reaction Ni(tmeda)Cl2* + SiI3* → Ni(tmeda)Cl* + SiClI3* on Ni/Si-terminated NiSi(111), tmeda: tetramethylethylenediamine
functional: harmonic transition-state theory on optB88-vdW//rev-vdW-DF2
remark: the same calculation in rev-vdW-DF2 missed its lab check on barriers; the path may rise further; only an estimate, as no saddle converged
200 °C forward rate constant per site at unit coverages, log10(k/s⁻¹): 5.9
300 °C forward rate constant per site at unit coverages, log10(k/s⁻¹): 6.9
400 °C forward rate constant per site at unit coverages, log10(k/s⁻¹): 7.7
log10 of the reverse rate coefficient in s⁻¹ per surface site at 300 °C, for unit coverages of the reacting species: 6.4

TaSi2 (P6222), interstitial Ta
functional: r2SCAN
point-defect relaxation volume from a 243-site supercell calculation: 24.4 Å^3
separation between the defect atom and its nearest Si neighbour: 2.38 Å
Bader charge on the Ta point-defect atom: 0.45 e

bare α-quartz SiO2(0001), closed by siloxane bridges, band of the symmetric C-H stretch of CH2 bonded to C and N (mixed with the antisymmetric C-H stretch of CH3 bonded to C; the higher in wavenumber of 2 such; one mode per cell) at the reacting site after the step Hf(NEtMe)4 → Hf(NEtMe)3* + NEtMe*, cell covering 1.4 square nanometres
functional: r2SCAN+rVV10
remark: such values missed their lab check in r2SCAN+rVV10; the product may have lower forms
band position (harmonic approximation): 3113 1/cm
anharmonic wavenumber ν̃_anh (Morse approximation): 2987 1/cm
harmonic frequency with H replaced by D: 2264 1/cm

Al1 Cu3 (Pmmn), Al-on-Cu antisite defect (AlCu), 2-fold Wyckoff position with mm2 symmetry, in the setting with a < b
functional: r2SCAN + dilute-defect thermodynamics with r2SCAN vibrations
remark: not checked against measurements
log10 ceq (per lattice site) at 400 °C, stoichiometric composition: -3.6
log₁₀ of the thermal-equilibrium defect concentration per lattice site at 400 °C for an 0.2 at.% Al excess: -3.2
log₁₀ of the thermal-equilibrium defect concentration per lattice site at 400 °C for an 0.2 at.% Cu excess: -4.0

silicon, B–vacancy pair (BSi–VSi), charge 0, spin 1/2, about Cs symmetry, nucleus: Si with 4 Si at 2.36 Å, 3.81 Å from the atom with the most spin
functional: r2SCAN on HSE06 geometries
site spin magnetisation (Voronoi-cell integration): 0.035 electrons

an isolated pair of neutral Al and Xe atoms, lowest electronic state found, spin-unrestricted
functional: scalar-relativistic r2SCAN
net number of unpaired electrons at 1.2 Å: 1
net number of unpaired electrons at 1.3 Å: 1
net number of unpaired electrons at 1.4 Å: 1
net number of unpaired electrons at 1.5 Å: 1
net number of unpaired electrons at 1.6 Å: 1
net number of unpaired electrons at 1.8 Å: 1

IGZO (P2/m), Hf–vacancy defect pair (HfIn–VO), cation-ordered cell, In site with 6 O neighbours (mean In–O 2.19 Å), O site with 1 Ga + 3 In neighbours (mean 2.15 Å), total moment 1 μB at q = +2 and 0 μB at q = +1, metastable configuration at q = +1
functional: DD-r2SCAN
remark: one charge is never the lowest (negative U); the pair isn't bound at some charges; such barriers missed their lab check, and real ones can be far lower
ΔEb for electron capture, q = +2 (classical, from potential energy curves along the configuration coordinate): 0.00 eV
non-radiative electron-capture barrier by Marcus theory, starting from charge state +2: 0.01 eV
ΔEb for hole capture, q = +1 (classical, from potential energy curves along the configuration coordinate): 1.01 eV
Marcus-theory energy barrier to hole capture, initial charge +1: 1.21 eV

bare (110)-oriented molybdenum surface, intact adsorbed benzene, adsorbate coverage of 0.89 per nm²
functional: r2SCAN on r2SCAN+rVV10 geometries
adsorbate-modified work function: 3.93 eV

aqueous [Hf(C5H7O2)(OH)(H2O)4]²⁺, pentagonal bipyramidal, singlet, ligand bound by 2 carbonyl O; ligand, in any protonation state: acetylacetonate
functional: B3LYP-D4/C-PCM with 12 explicit outer waters
mean bond length from Hf to the ligand's carbonyl O: 2.142 Å
mean Hf–O(hydroxido) bond length: 2.014 Å
mean Hf–O(aqua) distance: 2.224 Å
number of hydrogen bonds donated to outer-sphere water molecules: 9
count of accepted hydrogen bonds from outer-sphere water: 1

an isolated pair of neutral P and Br atoms, lowest electronic state found, classical scattering by the repulsive part of the potential, P striking Br at rest, by laboratory energy
functional: scalar-relativistic r2SCAN
remark: not checked against measurements
nuclear stopping cross section per target atom at a projectile energy of 139 eV: 210 eV Å²
nuclear stopping cross section per target atom at a projectile energy of 416 eV: 359 eV Å²
nuclear stopping cross section per target atom at a projectile energy of 1388 eV: 586 eV Å²
nuclear stopping cross section per target atom at a projectile energy of 4163 eV: 822 eV Å²

gas-phase abstraction pathway from YCl3 + H to YCl2 + HCl
functional: PW6B95-D3(BJ)//ωB97X-D3(BJ)
remark: the same calculation in ωB97M-V missed its lab check on activation energies; the saddle lies below the separated products
activation enthalpy at 298 K relative to the separated reactants on the doublet surface: 53.0 kJ mol⁻¹

tetragonal (P42/nmc) HfO2 with Mg on 3.12% of the cation sites and compensating vacancies on 1.56% of the O sites, clamped to the polar phase's (111) plane at -3% biaxial strain, in its own lowest orientation, one quasi-random Hf31MgO63 cell
functional: HSE06 on r2SCAN+rVV10 geometries
remark: the same calculation in r2SCAN+rVV10 missed its lab check; the tetragonal cell is distorted, and is tetragonal only on average
total energy relative to the ferroelectric orthorhombic (Pca2_1) film: -41.9 meV per formula unit